Computed values

Q: What does G0W0@r²SCAN + r²SCAN relaxation energies give for the As_i defect in CaF2 (calcium fluoride) (Fm-3m, No. 225) (remark: a lower state may be missing; a charge may not be stable; the host's gap may be too narrow; not converged with the cell's size; not checked against measurements)?
A: The transition level ε(+/0) measured from the VBM is 7.55 eV and the transition level ε(0/-) measured from the VBM is 7.60 eV.

Task: estimate the r²SCAN with HSE06 band edges result for Nb on La's site in hexagonal La2O3 (P-3m1) (remark: less sure for a partly filled d or f shell; r2SCAN misplaces the host's 4f levels; the host's gap may be too narrow).
Answer: transition level ε(2+/+) measured from the VBM 3.77 eV, transition level ε(2+/+) measured down from the CBM 1.51 eV, transition level ε(-/2-) measured from the VBM 4.85 eV and transition level ε(-/2-) measured down from the CBM 0.44 eV

Task: estimate the DD-RSH-CAM result for the F_i defect in ZB gallium arsenide (remark: a lower state may be missing; spin-orbit coupling matters here, and is left out; this method missed its lab check).
Answer: transition level ε(+/-) measured from the VBM 0.20 eV and transition level ε(+/-) measured down from the CBM 1.37 eV

Task: estimate the r²SCAN+rVV10 + spin-orbit coupling result for B substituting for Sn in free-standing monolayer 1T-SnS2 (remark: the same atoms are lower as another defect; such values missed their lab check).
Answer: transition level ε(2+/+) measured from the VBM -0.15 eV, transition level ε(2+/+) measured down from the CBM 2.10 eV and charge-state transition energy E(+2/+1) on the absolute vacuum scale -7.26 eV

Task: estimate the G0W0@r²SCAN + r²SCAN relaxation energies result for the Ni_Al defect in YAG (YAG) (substitutional site 16a, coordination number 6 with O ligands, mean bond length at the site 1.92 Å) (remark: less sure for a partly filled d or f shell; the host's gap may be too narrow; not converged with the cell's size; not checked against measurements).
Answer: transition level ε(+/0) measured from the VBM 2.44 eV

As measured, SiC (4H, P63mc) has a defect level below the conduction band of 0.16 eV (for Ti, donor) and a defect level below the conduction band of 0.17 eV (for Ti, donor, deeper of two levels).
Q: What does r²SCAN with HSE06 band edges give for the Ti_C defect in β-silicon carbide (remark: less sure for a partly filled d or f shell; a lower state may be missing; this method missed its lab check)?
A: The transition level ε(2+/+) measured from the VBM is 1.78 eV, the transition level ε(2+/+) measured down from the CBM is 0.45 eV, the transition level ε(+/0) measured from the VBM is 2.06 eV and the transition level ε(+/0) measured down from the CBM is 0.16 eV.

Q: What does DD-RSH-CAM give for interstitial C in trigonal Te (P3121) (remark: an unsure finite-size correction; a lower state may be missing; spin-orbit coupling matters here, and is left out; a charge may not be stable; this method missed its lab check)?
A: The transition level ε(2+/+) measured from the VBM is 0.01 eV, the transition level ε(2+/+) measured down from the CBM is 0.43 eV, the transition level ε(+/0) measured from the VBM is 0.10 eV, the transition level ε(+/0) measured down from the CBM is 0.35 eV, the transition level ε(0/-) measured from the VBM is 0.23 eV and the transition level ε(0/-) measured down from the CBM is 0.21 eV.

Task: estimate the r²SCAN with HSE06 band edges + a polaron self-interaction correction result for the Gd_Ga defect in alpha-gallium(III) oxide (R-3c, No. 167) (remark: the host's gap may be too narrow; 4f levels left out).
Answer: transition level ε(+/0) measured from the VBM 0.89 eV and transition level ε(+/0) measured down from the CBM 3.74 eV

Task: estimate the r²SCAN+rVV10 + spin-orbit coupling result for tin atom replacing sulfur in a free-standing 2H-MoS2 monolayer (remark: such values missed their lab check).
Answer: transition level ε(0/-) measured from the VBM 1.30 eV, transition level ε(0/-) measured down from the CBM 0.43 eV, charge-state transition energy E(0/-1) on the absolute vacuum scale -4.82 eV, transition level ε(-/2-) measured from the VBM 2.24 eV, transition level ε(-/2-) measured down from the CBM -0.51 eV and charge-state transition energy E(-1/-2) on the absolute vacuum scale -3.88 eV

Task: estimate the DFT-r2SCAN result for O_i in a-In-Ga-Zn-O (In:Ga:Zn = 4:1:1) (site geometry at q = 0: peroxide, O(1)–In 2.12, 2.29 Å, O(2)–Ga 2.07 Å, O(2)–In 2.17, 2.49 Å) (remark: a learned potential made the glass; not checked against measurements, and a related check on crystals missed; one site in one model; includes a lasting rearrangement of the glass).
Answer: transition level ε(0/2-) measured from the VBM 0.60 eV

Q: What does DFT-HSE06 give for Bi substituting for S in free-standing monolayer 1T-HfS2 (remark: such values missed their lab check)?
A: The transition level ε(2+/+) measured from the VBM is 0.77 eV, the transition level ε(2+/+) measured down from the CBM is 1.41 eV, the charge-state transition energy E(+2/+1) on the absolute vacuum scale is -6.29 eV, the transition level ε(+/0) measured from the VBM is 1.39 eV, the transition level ε(+/0) measured down from the CBM is 0.79 eV and the charge-state transition energy E(+1/0) on the absolute vacuum scale is -5.67 eV.

Q: What does DFT-r2SCAN give for a vacancy of Zn in InGaZnO4 (P2/m) (with its cations ordered, net spin 1 μB at charge +1 and 0 μB at charge 0) (remark: one charge is never the lowest (negative U); this method missed its lab check)?
A: The transition level ε(+/0) measured from the VBM is 0.32 eV and the transition level ε(+/0) measured down from the CBM is 1.47 eV.

Task: estimate the r²SCAN with HSE06 band edges result for the N_O defect in Pb2ZrTiO6 (PZT 50/50) (R3m, No. 160) (Wyckoff 9b, neighbors Zr ×1, Ti ×1, Pb ×1, avg. distance 2.19 Å) (remark: the host's gap is unsure; this method missed its lab check).
Answer: transition level ε(4+/-) measured from the VBM 1.22 eV and transition level ε(4+/-) measured down from the CBM 2.66 eV

Task: estimate the DFT-HSE06 result for the Mo_B defect in cubic boron arsenide (remark: less sure for a partly filled d or f shell).
Answer: transition level ε(+/0) measured from the VBM 0.60 eV, transition level ε(+/0) measured down from the CBM 1.23 eV, transition level ε(0/-) measured from the VBM 1.28 eV and transition level ε(0/-) measured down from the CBM 0.54 eV

Task: estimate the DFT-HSE06 result for the Cd_Zr defect in ferroelectric orthorhombic zirconium dioxide (remark: the host's gap may be too narrow).
Answer: transition level ε(0/2-) measured from the VBM 1.21 eV and transition level ε(0/2-) measured down from the CBM 4.32 eV

Q: What does DD-PBE0 on r²SCAN geometries give for an extra Co atom in amorphous HfSiO4 (mean over cells' lowest sites) (remark: not checked against measurements; a learned potential made the glass; an electronic state is unsure; this method may prefer other sites)?
A: The transition level ε(0/-) measured from the VBM is 5.76 eV.

Q: What does DD-RSH-CAM give for the Be_Zn defect in wurtzite zinc oxide (P63mc, No. 186) (remark: the host's gap may be too wide)?
A: The transition level ε(2+/0) measured from the VBM is 0.54 eV and the transition level ε(2+/0) measured down from the CBM is 3.40 eV.

Q: What does DD-RSH-CAM give for the W_C defect in diamond (carbon) (remark: not converged with the cell's size; spin-orbit coupling matters here, and is left out; less sure for a partly filled d or f shell)?
A: The transition level ε(0/-) measured from the VBM is 4.39 eV and the transition level ε(0/-) measured down from the CBM is 1.17 eV.

Task: estimate the DD-RSH-CAM result for the Re_Hf defect in HfO2 (hafnia) (Pca21, No. 29) (remark: spin-orbit coupling matters here, and is left out; less sure for a partly filled d or f shell; a charge may not be stable).
Answer: transition level ε(-/2-) measured from the VBM 5.71 eV, transition level ε(-/2-) measured down from the CBM 1.39 eV, transition level ε(2-/3-) measured from the VBM 5.73 eV and transition level ε(2-/3-) measured down from the CBM 1.37 eV

Task: estimate the HISS result for Pt on Si's site in zinc-blende SiGe (F-43m) (an ordered alloy, net spin 1 μB at charge +1 and 2 μB at charge 0) (remark: the same atoms are lower as another defect; the spin is unsure; this method missed its lab check).
Answer: transition level ε(+/0) measured from the VBM 0.42 eV and transition level ε(+/0) measured down from the CBM 0.93 eV

Task: estimate the r²SCAN+rVV10 + spin-orbit coupling result for substitutional Ni on the N site (Ni_N) in freestanding monolayer h-BN (remark: such values missed their lab check).
Answer: transition level ε(+/0) measured from the VBM 1.56 eV, charge-state transition energy E(+1/0) on the absolute vacuum scale -4.48 eV, transition level ε(0/-) measured from the VBM 4.47 eV and charge-state transition energy E(0/-1) on the absolute vacuum scale -1.57 eV

Q: What does DFT-HSE06 give for O2 on Se's site in free-standing monolayer PdSe2 (pentagonal) (remark: the same atoms are lower as another defect; such values missed their lab check)?
A: The transition level ε(+/0) measured from the VBM is -0.30 eV, the transition level ε(+/0) measured down from the CBM is 2.52 eV and the charge-state transition energy E(+1/0) on the absolute vacuum scale is -6.28 eV.

Q: What does DFT-HSE06 give for interstitial As in 2H-MoSe2 (P63/mmc) (remark: a lower state may be missing; this method missed its lab check)?
A: The transition level ε(0/-) measured from the VBM is 0.45 eV and the transition level ε(0/-) measured down from the CBM is 0.97 eV.

Q: What does G0W0@r²SCAN + r²SCAN relaxation energies give for interstitial Ru in GaAl7N8 (Cm) (an ordered alloy) (remark: a lower state may be missing; less sure for a partly filled d or f shell; an unsure finite-size correction; a charge may not be stable; the host's gap may be too narrow; not converged with the cell's size; not checked against measurements)?
A: The transition level ε(2+/+) measured from the VBM is 3.54 eV.

Task: estimate the DFT-HSE06 result for Pt on Al's site in alpha-Al2O3 (R-3c) (remark: spin-orbit coupling matters here, and is left out; less sure for a partly filled d or f shell; the host's gap may be too narrow).
Answer: transition level ε(+/0) measured from the VBM 4.05 eV, transition level ε(+/0) measured down from the CBM 4.06 eV, transition level ε(0/-) measured from the VBM 4.76 eV and transition level ε(0/-) measured down from the CBM 3.35 eV

Q: What does r²SCAN+rVV10 + spin-orbit coupling give for Re on Ti's site in free-standing monolayer TiS3 (remark: depends on the cell's size; such values missed their lab check)?
A: The transition level ε(0/-) measured from the VBM is 1.25 eV, the transition level ε(0/-) measured down from the CBM is -0.73 eV and the charge-state transition energy E(0/-1) on the absolute vacuum scale is -4.34 eV.

Q: What does r²SCAN with HSE06 band edges give for Na on Y's site in rhombohedral YOF (R-3m) (remark: a charge may not be stable; the host's gap may be too narrow; the carriers probably lie mostly on the host's atoms)?
A: The transition level ε(0/-) measured from the VBM is 1.60 eV, the transition level ε(0/-) measured down from the CBM is 5.04 eV, the transition level ε(-/2-) measured from the VBM is 1.71 eV and the transition level ε(-/2-) measured down from the CBM is 4.93 eV.

Task: estimate the r²SCAN+rVV10 + spin-orbit coupling result for W_Se adjacent to V_Se in the same Se plane, free-standing 2H-WSe2 single layer (remark: such values missed their lab check).
Answer: transition level ε(2+/+) measured from the VBM -0.82 eV, transition level ε(2+/+) measured down from the CBM 2.23 eV, charge-state transition energy E(+2/+1) on the absolute vacuum scale -5.91 eV, transition level ε(+/0) measured from the VBM -0.01 eV, transition level ε(+/0) measured down from the CBM 1.42 eV and charge-state transition energy E(+1/0) on the absolute vacuum scale -5.10 eV

Task: estimate the DFT-HSE06 result for N on O's site in amorphous In-Ga-Zn oxide (In:Ga:Zn = 5:1:6) (at an O site originally bonded to In at 1.99 Å, In at 2.19 Å, In at 2.20 Å, In at 2.24 Å) (remark: a learned potential made the glass; not checked against measurements, and a related check on crystals missed; one site in one model).
Answer: transition level ε(+/-) measured from the VBM 1.09 eV

Q: What does DD-r²SCAN give for the Ag_i defect in β-silicon nitride (ground-state configuration in each charge state) (remark: not checked against measurements)?
A: The transition level ε(0/-) measured from the VBM is 5.41 eV, the rate of change with pressure of ET − EV for the (0/-1) level is 2 meV/GPa and the shift per unit pressure of the (0/-1) trap depth measured from the conduction band edge, EC − ET is 12 meV/GPa.

Task: estimate the DD-RSH-CAM + a hydrogenic model with r²SCAN's band mass result for In on Sn's site in α-SnO (P4/nmm) (remark: an unsure finite-size correction; the host's gap may be too wide; this method missed its lab check).
Answer: transition level ε(0/-) measured from the VBM 0.11 eV and transition level ε(0/-) measured down from the CBM 0.39 eV

Task: estimate the DFT-r2SCAN result for Ni on In's site in bixbyite In2O3 (Ia-3) (on the In site with 6 O neighbours at a mean 2.18 Å, net spin 0 μB at charge +1 and 1 μB at charge 0) (remark: this method missed its lab check).
Answer: transition level ε(+/0) measured from the VBM 0.95 eV and transition level ε(+/0) measured down from the CBM 0.72 eV